HISS gives the (11-20) surface of Mg3Ga in P-6m2 (7.9 Å film) a work function of 3.56 eV.
r2SCAN+SOC gives the (10-10) face of hexagonal Zr3PtCu2Al3 in P-62m, hexagonal (slab thickness = 5.7 Å) a work function of 3.27 eV.
DFT-HSE06 gives the (110) face of cubic NaRaIrH6 in F-43m, cubic (slab thickness = 5.6 Å) a distance between the film's outermost nuclei of 4.593 Å and a shortest distance between two atoms of 1.651 Å.
DFT-r2SCAN predicts that rhombohedral ScVO3 in R3c, rhombohedral has a density of states within about 0.4 eV of the Fermi level of 0.257 states/eV per atom, a spin polarisation near the Fermi level of 100 %, a largest spin moment on one atom of 1.836 μB and an energy of mixing from V2O3 and Sc2O3 in the R-3c structure of 17.52 meV/atom.
PET-OMat-S (machine-learned potential) gives tetragonal KGaTe2 in I-42d, tetragonal a formation energy of -0.68 eV per atom.
HSE12s predicts that a neutral N interstitial in Ru5CuAl6 in Immm (24-atom cell) has a density of states within about 0.4 eV of the Fermi level of 0.198 states/eV per atom.
HISS predicts that P replacing As (P(As)) (next to 4 Y and 2 Zr) in orthorhombic Y3ZrAs4 in Cmmm, orthorhombic (1 out of 16) has a density of states within about 0.4 eV of the Fermi level of 0.199 states/eV per atom.
sX-LDA gives Ge replacing Si (Ge(Si)) in orthorhombic Cu2ZnSiSe2Te2 in Fmm2, orthorhombic (1 out of 4) a calculated widest gap near the Fermi level of 0.518 eV and a calculated gap between filled and empty levels of 0.518 eV.
r2SCAN+SOC predicts that the (11-20) face of trigonal dihafnium sulfide in P-3m1, trigonal (slab thickness = 8.5 Å) has a work function of 3.30 eV.
DFT-r2SCAN gives Fe substituting for V (6-fold site) in V7Ni6 in R-3m (1 in 28) a substitution energy of 0.77 eV.
optPBE-vdW gives In replacing Ga (In(Ga)) in a sheet of GaBNP (1 out of 8) (remark: doubtful: it includes the strain energy of another functional's geometry) a substitution energy of 0.96 eV.
r2SCAN+D3(BJ) predicts that a neutral P-on-Ga antisite defect (P(Ga)) (site 3 of 3) in orthorhombic InGa5P6 in Pmm2, orthorhombic (24-site supercell) (remark: doubtful) has a net spin moment of the cell of 0.157 μB and a largest spin moment on one atom of 0.020 μB.
DFT (LDA) gives tetragonal AgIn6Bi in P4/mmm, tetragonal a density of states within about 0.4 eV of the Fermi level of 0.424 states/eV per atom.
DFT-r2SCAN gives the (010) face of orthorhombic SrZnGa2 in Cmcm, orthorhombic (slab thickness = 10.6 Å) a work function of 2.65 eV.
DFT-r2SCAN predicts that Ga replacing Pt (Ga(Pt)) (next to 4 Cu and 8 Pt) in tetragonal WPt6Cu in P4/mmm, tetragonal (1 out of 24) has a lattice constant a of 3.930 Å, a lattice constant c of 7.661 Å, a mean distance from the doped site to its 12 nearest neighbours of 2.754 Å and a change in volume per atom of -0.302 %.
optB88-vdW gives the (110) surface of SrHN in I4mm (10.6 Å film) an electron affinity of 1.31 eV.